Relaxed structures from a DFT study of these cases:
- an O vacancy with added H near the interface of amorphous HfO2 on amorphous InGaZnO4
- an O vacancy near the interface of amorphous HfO2 on amorphous InGaZnO4

They can include metastable forms and reference structures, such as a clean host or a free molecule. Learned potentials proposed many of the starting structures, and made any amorphous part.

A periodic cell (Ga20HHf40In20O159Zn20, charge +3), relaxed in HSE06:
260
Lattice="11 0 0 0 11 0 0 0 26.3517" pbc="T T T"
O 7.965 1.102 0.043
O 6.107 8.441 0.107
In 1.716 9.338 0.295
O 5.203 0.117 0.517
O 4.379 5.793 0.477
Ga 0.786 4.358 0.723
O 3.454 8.325 0.726
O 10.294 5.597 0.794
In 9.614 2.11 0.998
Zn 5.243 2.072 1.069
O 0.197 7.966 1.118
O 7.672 9.825 1.495
Zn 6.989 7.523 1.62
O 7.179 5.45 1.679
O 1.817 5.407 1.933
In 4.863 9.613 1.887
In 9.699 9.563 1.913
O 0.741 10.297 1.882
In 1.875 1.048 1.975
O 0.714 2.84 1.98
Zn 7.29 0.615 2.094
O 3.632 2.163 2.222
Ga 8.991 5.512 2.208
In 3.638 6.648 2.29
O 8.795 7.475 2.304
O 6.633 2.419 2.423
Ga 0.657 6.795 2.48
O 9.284 0.811 2.674
O 9.219 3.664 2.657
Zn 2.928 3.816 2.83
O 5.384 7.783 2.792
O 3.203 10.459 2.852
Zn 6.242 4.235 2.955
O 1.986 7.84 3.138
O 4.505 4.907 3.425
O 5.858 10.86 3.428
O 10.455 5.927 3.593
Ga 1.625 9.629 3.6
Zn 4.236 0.957 3.739
In 0.091 3.857 3.81
Zn 8.146 2.475 3.928
O 10.347 9.27 3.947
O 1.217 0.612 4.113
O 1.996 4.064 4.516
O 7.684 5.979 4.541
In 9.131 7.59 4.518
In 10.183 0.359 4.613
In 5.854 7.206 4.76
O 3.75 6.902 4.917
Ga 6.821 10.38 4.887
O 7.32 8.664 4.994
O 6.732 3.33 5.054
O 8.148 0.69 5.231
O 10.189 2.603 5.168
O 3.753 1.695 5.429
In 3.669 4.876 5.441
O 2.09 9.444 5.444
Ga 7.267 4.838 5.948
In 2.027 0.602 6.095
Zn 5.434 2.171 6.1
Ga 3.06 8.047 6.141
O 5.685 5.713 6.349
O 5.979 0.058 6.393
O 9.943 7.47 6.452
O 10.931 10.718 6.479
Zn 0.418 8.781 6.67
O 4.758 8.518 6.827
Ga 10.668 2.963 6.914
Ga 7.729 0.933 7.089
O 0.154 4.686 7.252
O 1.836 7.395 7.316
O 3.341 4.434 7.403
O 8.39 4.849 7.403
Ga 9.854 5.984 7.476
O 1.012 1.852 7.604
Ga 4.843 10.199 7.566
O 6.525 2.228 7.71
O 3.107 10.758 7.741
O 9.237 2.09 7.763
Zn 5.602 7.031 7.805
Zn 1.786 5.56 7.954
O 8.416 10.509 8.024
In 10.356 0.3 8.432
O 0.649 9.535 8.766
In 7.948 3.353 8.979
Ga 4.342 4.469 8.97
O 7.026 7.357 9.024
Zn 2.134 2.16 9.095
O 10.327 6.49 9.231
O 5.62 10.605 9.18
O 4.555 6.326 9.263
Ga 2.4 9.988 9.303
Zn 5.553 1.598 9.433
In 7.599 9.231 9.357
O 3.929 2.746 9.561
O 6.167 4.34 9.572
Ga 10.912 8.184 9.779
O 2.343 5.474 9.884
O 3.738 8.949 10.003
O 2.267 0.474 10.348
O 9.986 0.664 10.425
O 7.309 1.876 10.366
Ga 3.269 7.148 10.398
O 9.392 8.847 10.53
O 9.265 3.856 10.577
In 6.34 6.132 10.652
O 1.348 2.776 10.848
Ga 9.755 5.604 10.775
O 1.419 7.837 10.802
Ga 5.016 10.226 11.049
Ga 1.658 4.513 11.276
O 6.864 9.717 11.281
Zn 0.625 0.727 11.409
In 8.239 0.362 11.527
O 8.265 6.339 11.494
O 5.067 1.147 11.566
In 3.241 2.061 11.716
Zn 6.345 2.836 11.808
O 4.523 6.817 11.863
O 0.157 5.315 11.969
O 3.202 4.137 12.265
In 9.515 3.09 12.511
O 6.117 4.668 12.459
Ga 1.019 8.246 12.54
In 8.59 8.243 12.451
O 4.32 9.697 12.673
O 1.034 10.049 12.657
Ga 4.408 5.289 12.942
O 10.702 1.509 13.035
O 7.685 1.869 13.049
O 8.764 10.177 13.214
O 10.446 7.592 13.269
Zn 5.385 8.307 13.353
O 2.504 1.3 13.511
O 2.05 7.109 13.543
O 7.042 7.499 13.555
Zn 2.831 10.403 13.625
Zn 7.455 5.643 13.687
Zn 10.527 10.522 13.75
O 9.157 4.594 13.871
O 0.944 3.908 14.103
Hf 0.303 5.809 14.11
Hf 0.997 2.06 14.608
O 5.353 2.935 14.605
H 8.192 10.348 14.637
Hf 6.566 1.421 14.743
O 4.266 5.694 14.767
O 2.151 9.417 15.24
Hf 3.009 7.508 15.323
O 4.837 8.373 15.287
O 7.839 10.738 15.512
O 10.921 0.003 15.582
O 10.159 2.446 15.591
O 5.171 0.215 15.671
O 7.101 5.188 15.726
O 1.661 5.99 15.709
O 10.15 5.934 15.781
Hf 5.198 4.351 15.928
O 7.7 2.362 16.003
Hf 9.079 4.173 15.983
O 2.058 1.788 16.334
Hf 9.249 0.977 16.544
O 7.687 7.992 16.777
Hf 5.989 9.218 16.751
Hf 0.965 9.727 16.879
Hf 3.895 0.795 17.136
O 3.962 3.272 17.074
O 10.665 8.197 17.241
O 0.041 4.135 17.337
Hf 0.514 6.278 17.337
O 2.34 7.901 17.264
Hf 7.092 6.227 17.711
Hf 1.866 3.211 17.818
O 8.606 4.799 17.802
O 5.346 7.561 17.879
O 4.49 9.95 17.911
O 5.784 4.692 18.003
O 10.069 10.591 17.962
O 2.146 10.729 18.143
O 5.601 1.323 18.159
O 9.19 2.027 18.27
Hf 8.895 8.784 18.28
O 7.273 10.099 18.353
O 2.071 5.165 18.48
O 3.206 2.007 18.843
Hf 3.574 8.262 18.907
O 0.63 2.21 19.109
Hf 5.107 3.082 19.084
Hf 10.017 3.876 19.189
O 10.663 6.023 19.246
O 8.064 7.138 19.193
Hf 10.034 0.792 19.673
O 1.592 7.962 19.705
Hf 6.471 0.396 19.89
Hf 2.66 0.581 20.134
O 6.853 2.491 20.147
O 9.888 8.66 20.058
O 3.81 6.673 20.155
O 8.606 4.755 20.327
Hf 1.601 5.978 20.332
O 3.502 9.707 20.452
O 4.669 1.197 20.62
O 0.69 10.978 20.626
O 8.38 0.085 20.68
O 4.395 3.864 20.788
O 0.522 4.262 20.775
Hf 9.289 6.607 20.84
O 9.706 2.424 20.867
Hf 0.559 8.99 21.178
O 2.332 2.031 21.548
O 6.132 10.01 21.465
Hf 7.7 3.591 21.726
Hf 4.499 5.665 21.837
O 0.166 6.995 21.774
Hf 0.466 2.615 21.948
O 8.014 7.799 21.86
O 6.491 5.25 22.073
O 2.431 5.825 22.168
Hf 4.244 2.344 22.414
Hf 4.259 9.331 22.374
Hf 8.001 9.753 22.361
O 2.167 8.701 22.515
O 10.116 9.53 22.623
O 8.882 5.46 22.737
O 5.084 7.46 22.78
O 4.017 0.242 22.913
O 6.278 2.499 22.886
O 8.845 2.881 23.29
O 4.135 4.248 23.296
O 0.541 0.961 23.459
Hf 7.233 6.72 23.457
Hf 1.54 7.015 23.52
O 0.515 3.578 23.63
O 8.527 0.129 23.961
O 7.215 8.798 24.031
O 3.304 2.113 24.385
Hf 9.656 4.494 24.41
Hf 10.421 10.501 24.414
O 4.031 9.28 24.543
O 6.126 0.4 24.62
Hf 7.422 2.016 24.568
O 0.08 6.101 24.595
O 2.991 6.406 24.718
O 5.84 5.954 24.816
O 0.648 8.702 24.902
Hf 4.141 0.275 24.993
Hf 1.212 2.074 25.04
O 8.517 6.402 25.093
Hf 3.932 4.401 25.278
O 8.116 3.726 25.512
Hf 4.582 7.474 25.464
Hf 10.129 7.339 25.85
O 9.293 9.283 25.846
Hf 7.291 10.056 25.768
O 5.476 3.2 25.864
O 10.664 3.297 25.936
O 10.855 0.776 25.966
O 2.201 3.731 26.044
O 2.396 0.383 26.169
Zn 6.731 4.859 26.246

A periodic cell (Ga20Hf40In20O160Zn20), relaxed in r2SCAN:
260
Lattice="11 0 0 0 11 0 0 0 26.3517" pbc="T T T"
O 7.935 1.055 0.035
O 6.08 8.425 0.086
In 1.725 9.318 0.26
O 5.173 0.143 0.515
O 4.421 5.755 0.453
Ga 0.845 4.35 0.725
O 3.458 8.286 0.691
In 9.58 2.139 0.922
O 10.36 5.608 0.883
Zn 5.235 2.083 1.038
O 0.193 7.98 1.12
O 7.641 9.798 1.5
Zn 6.982 7.512 1.585
O 7.187 5.439 1.656
In 4.853 9.595 1.839
In 1.888 1.058 1.938
In 9.699 9.583 1.867
O 0.747 10.31 1.86
Zn 7.271 0.62 2.029
O 0.729 2.85 1.989
O 1.84 5.388 1.972
O 3.652 2.18 2.223
Ga 8.987 5.525 2.238
In 3.642 6.626 2.24
O 8.785 7.477 2.3
O 6.644 2.443 2.369
Ga 0.647 6.787 2.469
O 9.269 0.84 2.639
O 9.219 3.675 2.656
O 5.38 7.774 2.781
Zn 2.944 3.802 2.908
Zn 6.201 4.244 2.9
O 3.204 10.458 2.854
O 1.977 7.848 3.123
O 5.856 10.888 3.384
O 4.505 4.908 3.454
O 10.454 5.952 3.637
Ga 1.603 9.634 3.588
Zn 4.235 0.951 3.731
In 0.094 3.87 3.803
Zn 8.125 2.476 3.866
O 10.343 9.315 3.929
O 1.22 0.656 4.095
O 7.661 6.026 4.519
In 9.129 7.632 4.516
In 10.186 0.409 4.594
O 1.986 4.054 4.584
In 5.8 7.247 4.766
Ga 6.842 10.43 4.84
O 3.681 6.868 4.924
O 6.74 3.329 5.015
O 7.309 8.705 4.978
O 8.158 0.745 5.213
O 10.188 2.663 5.201
O 3.72 1.77 5.387
O 2.058 9.466 5.438
In 3.649 4.856 5.549
Ga 7.252 4.855 5.886
In 2.01 0.664 6.096
Zn 5.399 2.22 6.07
Ga 3.002 8.046 6.118
O 5.953 0.145 6.303
O 5.633 5.659 6.312
O 9.92 7.552 6.465
O 10.957 10.774 6.478
O 4.759 8.524 6.69
Zn 0.396 8.828 6.769
Ga 10.614 3.091 6.949
Ga 7.705 1.034 7.083
O 0.06 4.806 7.414
O 8.322 4.938 7.386
O 1.824 7.452 7.379
Ga 4.867 10.197 7.462
O 0.985 1.964 7.602
O 3.273 4.515 7.561
Ga 9.749 6.138 7.581
O 6.438 2.311 7.689
Zn 5.55 7.017 7.722
O 3.127 10.761 7.708
O 9.165 2.213 7.76
O 8.434 10.62 8.011
Zn 1.731 5.636 8.082
In 10.375 0.411 8.405
O 7.179 7.329 8.68
O 0.596 9.569 8.809
In 7.769 3.515 8.921
O 5.736 10.486 9.023
Zn 1.99 2.325 9.177
Ga 4.181 4.583 9.249
O 4.464 6.498 9.217
O 10.232 6.71 9.317
In 7.525 9.259 9.256
Ga 2.367 10.054 9.273
Zn 5.442 1.432 9.474
O 3.901 2.736 9.587
O 6.066 4.542 9.997
Ga 10.873 8.376 10.042
O 2.369 5.435 10.083
O 3.622 8.972 10.053
O 2.113 0.528 10.285
O 10.084 0.948 10.35
O 7.129 2.01 10.265
In 6.278 6.667 10.546
Ga 3.117 7.184 10.518
O 8.978 4.014 10.601
O 9.252 9.076 10.566
Ga 9.583 5.743 10.771
O 1.301 2.828 10.942
O 1.363 7.95 11.042
O 6.451 8.812 11.072
Ga 4.896 9.872 11.185
O 4.973 0.71 11.326
In 8.333 0.751 11.349
Zn 0.611 0.632 11.549
In 3.322 1.911 11.622
Ga 1.65 4.486 11.617
O 8.137 6.498 11.601
Zn 6.745 3.41 11.681
O 4.491 6.786 11.828
O 10.964 5.303 11.9
O 3.394 3.987 12.223
In 9.846 3.311 12.495
In 8.56 8.502 12.512
O 0.216 9.96 12.542
O 7.891 2.242 12.869
Ga 4.405 5.318 12.881
Ga 1.035 8.36 12.941
O 4.277 9.489 12.902
O 7.893 10.533 12.916
O 10.66 1.525 13.089
O 6.143 4.59 13.13
O 2.486 1.078 13.333
O 2.012 6.747 13.388
O 10.361 7.543 13.38
O 0.978 3.921 13.613
Zn 7.679 5.853 13.672
Zn 5.606 8.479 13.731
O 7.251 7.681 13.868
Zn 10.205 10.722 13.938
O 9.248 4.714 13.967
Hf 0.208 5.803 14.132
Zn 3.234 10.447 14.177
Hf 7.235 0.962 14.511
Hf 1.229 2.12 14.518
O 4.263 5.567 14.722
O 1.867 8.926 14.715
O 5.445 2.177 14.784
Hf 3.051 7.252 15.223
Hf 5.578 4.135 15.31
O 8.787 10.835 15.275
O 0.486 0.327 15.524
O 4.781 8.295 15.494
O 10.569 2.713 15.64
O 1.661 5.829 15.728
O 5.977 10.848 15.72
O 8.06 2.313 15.768
O 2.557 2.621 15.935
O 7.167 5.149 15.909
O 10.196 5.951 15.934
Hf 9.169 4.194 16.098
O 3.187 10.887 16.079
Hf 9.716 1.109 16.511
Hf 4.537 1.321 16.505
Hf 1.329 9.802 16.696
O 7.7 7.922 16.818
O 4.87 3.571 17.026
Hf 6.069 9.099 16.963
O 2.51 7.884 17.131
O 10.893 8.236 17.081
Hf 0.659 6.361 17.408
O 0.129 4.19 17.512
Hf 1.994 3.326 17.728
O 10.367 10.592 17.77
O 8.609 4.625 17.941
Hf 7.064 6.116 17.943
O 5.907 1.345 18.024
O 5.343 7.422 17.983
Hf 9.127 8.74 18.069
O 9.343 1.936 18.317
O 7.617 10.108 18.271
O 3.47 2.006 18.361
O 2.158 10.228 18.414
O 2.261 5.201 18.511
O 4.981 9.878 18.576
O 1.012 2.021 18.886
Hf 3.575 8.341 18.93
Hf 5.307 3.075 19.1
O 6.099 4.9 19.114
Hf 10.078 3.719 19.236
O 8.323 7.147 19.165
O 10.733 6.009 19.296
O 1.578 7.824 19.597
Hf 6.348 0.157 19.701
Hf 9.922 0.416 19.665
Hf 2.649 0.703 19.762
O 10.05 9.114 19.903
O 6.908 2.356 20.183
O 3.827 6.837 20.303
O 4.638 1.169 20.444
Hf 1.628 5.886 20.354
O 8.798 4.651 20.508
O 3.15 9.735 20.622
O 8.218 0.018 20.713
O 0.683 0.136 20.699
O 0.625 4.086 20.718
O 9.849 2.171 20.769
O 4.351 3.796 20.799
Hf 9.365 6.548 20.878
Hf 0.824 9.081 21.035
O 2.399 1.973 21.425
O 6.035 9.846 21.447
Hf 7.57 3.518 21.654
O 0.211 7.051 21.717
Hf 4.544 5.627 21.785
O 8.03 7.781 21.799
Hf 0.52 2.337 21.857
O 6.532 5.235 22.11
O 2.444 5.753 22.195
Hf 4.209 2.297 22.339
Hf 7.988 9.724 22.304
Hf 4.209 9.322 22.358
O 2.139 8.655 22.621
O 10.136 9.539 22.55
O 8.972 5.609 22.834
O 4.089 0.237 22.905
O 6.225 2.432 22.896
O 5.032 7.41 22.947
O 8.768 2.884 23.189
O 4.167 4.223 23.283
O 0.653 0.835 23.459
O 0.453 3.42 23.549
Hf 7.277 6.717 23.478
Hf 1.518 6.96 23.501
O 8.538 0.11 23.942
O 7.255 8.752 24.034
O 3.285 2.096 24.346
Hf 9.706 4.397 24.316
Hf 10.437 10.429 24.343
Hf 7.402 1.964 24.527
O 6.143 0.326 24.608
O 0.074 6.025 24.615
O 3.991 9.294 24.561
O 5.881 5.883 24.811
O 2.959 6.368 24.752
O 0.62 8.64 24.899
Hf 4.149 0.278 24.968
Hf 1.216 2.053 25.016
O 8.466 6.377 25.216
Hf 3.988 4.361 25.253
Hf 4.591 7.438 25.345
O 8.214 3.625 25.525
Hf 7.309 10.009 25.748
O 5.548 3.132 25.795
O 10.812 0.79 25.917
O 10.726 3.334 25.929
Hf 10.127 7.28 25.866
O 9.303 9.258 25.86
O 2.252 3.694 26.045
O 2.388 0.384 26.16
Zn 6.848 4.851 26.194

A periodic cell (Ga20Hf40In20O160Zn20), relaxed in r2SCAN:
260
Lattice="11 0 0 0 11 0 0 0 26.3517" pbc="T T T"
O 7.924 1.06 0.021
O 6.116 8.391 0.064
In 1.756 9.288 0.275
O 5.189 0.085 0.471
O 4.427 5.721 0.451
Ga 0.804 4.356 0.72
O 10.257 5.533 0.736
O 3.494 8.262 0.713
Zn 5.259 2.045 1.044
In 9.53 2.181 0.966
O 0.304 7.873 1.067
O 7.589 9.82 1.505
Zn 7.009 7.548 1.617
O 7.177 5.471 1.695
O 0.743 10.261 1.829
In 1.842 1.044 1.942
O 1.835 5.402 1.921
In 4.877 9.603 1.886
In 9.681 9.607 1.868
O 0.706 2.851 1.964
Zn 7.296 0.619 2.125
O 3.639 2.154 2.155
Ga 8.998 5.522 2.193
O 8.856 7.502 2.166
O 6.681 2.44 2.326
In 3.68 6.609 2.297
Ga 0.713 6.803 2.51
O 9.301 0.779 2.605
O 9.214 3.669 2.651
Zn 2.939 3.783 2.841
O 5.413 7.78 2.789
O 3.194 10.459 2.815
Zn 6.262 4.223 2.971
O 2.033 7.851 3.153
O 4.514 4.878 3.385
O 5.832 10.899 3.409
O 10.453 5.951 3.568
Ga 1.612 9.633 3.596
Zn 4.201 0.965 3.719
In 0.101 3.866 3.811
O 10.394 9.271 3.904
Zn 8.175 2.502 3.95
O 1.217 0.618 4.068
O 2.007 4.066 4.513
O 7.713 6.019 4.5
In 9.167 7.618 4.505
In 10.177 0.367 4.59
In 5.862 7.253 4.79
O 3.751 6.86 4.909
O 7.361 8.715 4.945
Ga 6.814 10.42 4.866
O 6.72 3.37 4.978
O 10.165 2.6 5.146
O 8.135 0.743 5.185
O 3.72 1.762 5.378
O 2.111 9.454 5.439
In 3.729 4.808 5.462
Ga 7.295 4.859 5.9
In 2.023 0.636 6.087
Zn 5.393 2.235 6.076
Ga 3.067 8.027 6.121
O 5.705 5.702 6.34
O 5.957 0.108 6.357
O 9.961 7.529 6.457
O 10.945 10.739 6.452
Zn 0.45 8.813 6.687
O 4.793 8.519 6.78
Ga 10.655 2.997 6.896
Ga 7.713 0.989 7.065
O 0.164 4.728 7.174
O 1.859 7.423 7.348
O 3.321 4.441 7.448
O 8.395 4.885 7.375
Ga 9.86 6.021 7.458
Ga 4.856 10.208 7.537
O 1 1.888 7.608
O 9.214 2.132 7.731
O 6.494 2.297 7.662
O 3.126 10.794 7.731
Zn 5.631 7.021 7.787
Zn 1.777 5.577 7.945
O 8.412 10.549 7.974
In 10.362 0.339 8.411
O 0.682 9.568 8.744
In 7.92 3.423 8.942
O 7.113 7.291 8.956
Zn 2.086 2.195 9.127
Ga 4.267 4.509 9.051
O 5.639 10.628 9.148
O 10.408 6.476 9.208
O 4.576 6.395 9.267
In 7.598 9.213 9.283
Ga 2.425 10.025 9.293
Zn 5.515 1.614 9.379
O 3.899 2.736 9.593
O 6.109 4.332 9.658
Ga 10.944 8.197 9.736
O 2.407 5.451 9.896
O 3.76 8.984 10.013
O 7.279 1.898 10.276
O 2.269 0.486 10.375
O 10.017 0.78 10.391
Ga 3.281 7.184 10.418
O 9.405 8.854 10.437
O 9.267 3.892 10.533
In 6.359 6.175 10.655
Ga 9.779 5.632 10.756
O 1.434 7.85 10.808
O 1.337 2.791 10.896
Ga 5.02 10.222 11.049
O 6.84 9.646 11.238
Ga 1.684 4.523 11.311
In 8.206 0.391 11.395
Zn 0.614 0.678 11.428
O 8.298 6.369 11.51
O 5.11 1.132 11.585
In 3.266 2.046 11.733
Zn 6.35 2.904 11.725
O 4.523 6.847 11.894
O 0.177 5.347 11.967
O 3.244 4.142 12.276
In 8.581 8.305 12.412
In 9.539 3.076 12.452
O 6.16 4.719 12.47
Ga 1.005 8.277 12.546
O 4.319 9.699 12.694
O 1.046 10.076 12.712
O 8.882 10.249 12.943
O 7.695 1.938 12.97
Ga 4.443 5.3 12.959
O 10.758 1.524 13.054
O 10.438 7.61 13.285
Zn 5.416 8.325 13.346
O 2.046 7.131 13.549
O 2.557 1.317 13.568
O 7.07 7.526 13.586
Zn 7.518 5.676 13.653
Zn 2.846 10.413 13.661
Zn 10.475 10.571 13.797
O 9.204 4.609 13.857
O 1.006 3.943 14.087
Hf 0.278 5.823 14.105
O 5.37 2.974 14.509
Hf 1.016 2.102 14.601
Hf 6.597 1.441 14.653
O 4.259 5.681 14.797
O 8.012 10.825 15.142
Hf 3.008 7.495 15.319
O 4.848 8.351 15.289
O 2.181 9.426 15.282
O 5.156 0.273 15.602
O 10.161 2.461 15.567
O 10.934 10.983 15.625
O 7.108 5.184 15.721
O 1.65 5.986 15.708
O 10.137 5.932 15.797
Hf 5.227 4.312 15.899
O 7.677 2.396 15.972
Hf 9.062 4.153 15.957
O 2.032 1.789 16.361
Hf 9.259 0.951 16.543
O 7.638 10.598 16.594
O 7.662 7.921 16.792
Hf 5.966 9.176 16.761
Hf 0.958 9.712 16.901
O 4.04 3.143 17.034
Hf 3.91 0.803 17.088
Hf 0.505 6.286 17.332
O 2.318 7.866 17.273
O 10.649 8.19 17.251
O 0.053 4.123 17.351
Hf 7.086 6.183 17.725
Hf 1.862 3.191 17.841
O 8.602 4.76 17.802
O 4.404 9.904 17.809
O 5.317 7.503 17.907
O 5.773 4.649 18.013
O 10.048 10.585 18.025
O 5.593 1.223 18.21
O 2.102 10.73 18.185
O 9.188 2.028 18.289
Hf 8.817 8.791 18.286
O 2.104 5.146 18.486
O 7.088 9.83 18.709
O 3.202 2.003 18.865
Hf 3.575 8.243 18.886
O 0.619 2.203 19.143
Hf 5.127 3.03 19.081
Hf 10.002 3.864 19.179
O 10.667 6.012 19.245
O 8.079 7.088 19.194
Hf 10.013 0.787 19.7
O 1.588 7.954 19.712
Hf 6.446 0.337 19.975
Hf 2.65 0.555 20.124
O 9.869 8.646 20.056
O 6.857 2.478 20.155
O 3.81 6.666 20.169
O 8.597 4.739 20.332
Hf 1.607 5.967 20.326
O 3.543 9.691 20.428
O 8.378 0.098 20.747
O 4.654 1.177 20.652
O 0.679 10.97 20.652
O 4.387 3.849 20.77
O 0.523 4.261 20.773
Hf 9.288 6.587 20.841
O 9.677 2.434 20.914
Hf 0.531 8.975 21.173
O 2.323 2.028 21.536
O 6.111 10.003 21.574
Hf 7.707 3.557 21.733
Hf 4.501 5.646 21.824
O 0.157 6.977 21.78
Hf 0.467 2.616 21.938
O 8.003 7.777 21.853
O 6.492 5.228 22.057
O 2.426 5.811 22.169
Hf 4.222 2.329 22.404
Hf 4.233 9.302 22.378
Hf 8.008 9.735 22.394
O 2.16 8.683 22.501
O 10.115 9.5 22.634
O 8.892 5.439 22.748
O 5.068 7.431 22.825
O 3.941 0.212 22.9
O 6.246 2.482 22.867
O 4.121 4.239 23.281
O 8.766 2.893 23.378
O 0.53 0.948 23.45
Hf 7.247 6.689 23.454
Hf 1.525 6.999 23.526
O 0.503 3.58 23.614
O 8.519 0.083 23.978
O 7.236 8.75 24.049
O 3.312 2.114 24.377
Hf 10.414 10.492 24.43
Hf 9.642 4.489 24.469
O 4.006 9.251 24.546
O 6.104 0.369 24.57
Hf 7.316 2.06 24.634
O 0.058 6.1 24.595
O 2.975 6.368 24.725
O 5.851 5.883 24.787
O 0.632 8.69 24.884
Hf 4.119 0.254 24.973
Hf 1.202 2.054 25.035
O 8.495 6.358 25.108
Hf 3.954 4.353 25.265
Hf 4.597 7.431 25.428
O 8.16 3.688 25.671
O 5.546 3.109 25.762
Hf 7.263 10.05 25.763
O 10.698 3.282 25.909
Hf 10.115 7.326 25.887
O 9.291 9.281 25.899
O 10.829 0.779 25.961
O 2.217 3.715 26.032
O 2.375 0.373 26.125
Zn 6.741 4.888 26.273
